Simulation summary

At the DFT-PBE level, a neutral O vacancy (next to 3 Sn) in HfSnO4 [Pmn21] (24-atom cell) shows an average nearest-neighbor outward relaxation at the defect site of -0.031 Å and a maximum change in position of a host atom of 0.210 Å.
According to DFT-PBEsol, the V_O⁰ defect (6-fold site) in tetragonal strontium titanate [I4/mcm, No. 140] (supercell of 40 atoms) has an average nearest-neighbor outward relaxation at the defect site of 0.142 Å and a maximum change in position of a host atom of 0.170 Å.